Simulation summary

r2SCAN+rVV10 run on adsorbate-free m-ZrO2(-111), ligand transfer O* + TiF4 → O-TiF3* + F*, which hands F to a top Zr atom (originally bonded to 6 O), surface unit cell of 1.33 nm² finished: new F–Zr bond length in the product = 1.93 Å, new Ti–O bond length in the product = 2.12 Å